Simulation summary

[r2SCAN+rVV10] atomic F adsorbate on Si(110) capped with one H per top Si atom, coverage of 0.80 nm⁻² (remark: a bond of the surface opens): shortest adsorbate–surface F–Si distance = 1.61 Å
[r2SCAN+rVV10] MoF6 adsorbed on bare CoSi2(111), ending in a Si-Co-Si trilayer, coverage 0.91 per nm², intact (remark: partly dissociated, with a bond stretched by over 18%; distant slab atoms move, so it may depend on the cell's size; at best metastable, as a reacted form is lower in r2SCAN+rVV10): shortest adsorbate–surface F–Si distance = 1.69 Å, largest Δr(Mo–F) upon adsorption = 0.414 Å
[r2SCAN+rVV10] HF on clean 4H-SiC(11-20), coverage 0.93 per nm², reacted: split into F (on Si) and H (on C), 1 F-H bond opened: shortest adsorbate–surface F–Si distance = 1.59 Å, shortest adsorbate–surface H–C distance = 1.10 Å